Simulation summary

[r²SCAN] Ni5Ga (Cmmm, No. 65): nearest-neighbour Ni–Ni distance = 2.45 Å, dNN(Ni–Ga) = 2.49 Å
[r²SCAN] CeGdAs (I4/mmm, No. 139): nearest-neighbour Ce–Ce distance = 2.95 Å, dNN(Gd–As) = 3.03 Å
[r²SCAN+rVV10] Na2NpPuCl8 (P2/m, No. 10): dNN(Pu–Cl) = 2.67 Å, dNN(Np–Cl) = 2.70 Å, dNN(Na–Cl) = 2.77 Å
[r²SCAN+U] KPu4Cl12 (Im-3, No. 204): dNN(Pu–Cl) = 2.77 Å, dNN(K–Cl) = 3.56 Å
[r²SCAN+rVV10] K2ZnBr3Cl (P2_1/m, No. 11): dNN(Zn–Cl) = 2.24 Å, dNN(Zn–Br) = 2.40 Å, dNN(K–Cl) = 3.10 Å
[r²SCAN+rVV10] Gd6IrCl11 (C2/m, No. 12): dNN(Gd–Ir) = 2.50 Å, dNN(Gd–Cl) = 2.75 Å
[r²SCAN] CaZr4O9 (C2/m, No. 12): dNN(Zr–O) = 2.01 Å, dNN(Ca–O) = 2.10 Å
[r²SCAN] Sc3Ru2RhSn3 (P-62m, No. 189): dNN(Rh–Sn) = 2.70 Å, dNN(Ru–Sn) = 2.75 Å, dNN(Sc–Ru) = 2.88 Å
[r²SCAN] ScTiCoRh (P4mm, No. 99): dNN(Ti–Co) = 2.58 Å, dNN(Ti–Rh) = 2.67 Å, dNN(Sc–Co) = 2.76 Å
[r²SCAN] Ag4AuIn (C2/m, No. 12): nearest-neighbour Ag–Ag distance = 2.87 Å, dNN(Au–In) = 2.90 Å
[r²SCAN] PdAu2Sn3 (R-3c): nearest-neighbour Au–Au distance = 2.78 Å, dNN(Pd–Sn) = 2.79 Å
[r²SCAN] ZrMnCoP2 (I-4m2, No. 119): dNN(Co–P) = 2.19 Å, dNN(Mn–P) = 2.19 Å, dNN(Zr–P) = 2.87 Å